Simulation summary

TASK predicts that a (100) slab of HfVO$_{4}$ (hafnium vanadium oxide) (#12) (film thickness 12.1 Å) has a largest on-site spin moment of 1.112 Bohr magnetons. BLYP gives a neutral vacant magnesium site (site 1 of 3) in Mg$_{3}$Cd$_{2}$Zn$_{2}$O$_{7}$ (magnesium cadmium zinc oxide) (#8) (42 atoms/cell) a computed largest spacing between adjacent energy levels near the Fermi level of 1.165 eV and a computed gap between the highest occupied and lowest unoccupied levels of 0.000 eV. BLYP gives HfTi$_{2}$Ir$_{2}$PdZnIn$_{2}$ (#38) a DOS near E$_{F}$ (about ±0.4 eV) of 0.562 states/eV per atom. HSE predicts that a (101) slab of Mg-Ta-Rh compound MgTa$_{4}$Rh$_{5}$ (#123) (film thickness 11.4 Å) has a computed bandgap energy of 0.00 eV. r²SCAN predicts that the (110) surface of TiIrZnGa (F-43m) (10.8 Å film) has an E$_{vac}$ − E$_{F}$ of 4.51 eV. vdW-DF3-opt1 gives neutral antisite selenium on the molybdenum sublattice in MoCu$_{3}$Se$_{4}$ (molybdenum copper selenide) (#215) (supercell size: 32 atoms, reference: pure elements) (remark: doubtful: it includes the strain energy of another functional's geometry) a ΔE$_{f}$ of 1.95 eV. rVV10 gives a neutral vacant selenium site (site 5 of 5) in NbMo$_{3}$S$_{3}$Se$_{5}$ (#8) (supercell size: 24 atoms, reference: pure elements) a ΔE$_{f}$ of 2.76 eV. WC predicts that a neutral vacant lutetium site in LuH$_{2}$O$_{2}$Cl (#11) (24 atoms/cell) has a net magnetic moment of the simulation cell (spin only) of 3 Bohr magnetons and a largest on-site spin moment of 1.204 Bohr magnetons. r²SCAN gives a (100) slab of Pd-In compound PdIn (#12) (film thickness 12.2 Å) a surface energy γ of 1.41 J/m2. HSE predicts that the Si$_{4}$CGe$_{3}$ (100) surface (#121) (film thickness 13.1 Å) has an electron affinity χ of 4.60 eV. r2SCAN+rVV10 gives La$_{2}$WO$_{6}$ (lanthanum tungsten oxide) (#14) a computed largest spacing between adjacent energy levels near the Fermi level of 3.695 eV and a computed gap between the highest occupied and lowest unoccupied levels of 3.695 eV. r²SCAN predicts that a neutral V-on-W antisite in V3W (Fm-3m) (32-atom cell, W-rich) has a ΔE$_{f}$ of 0.23 eV.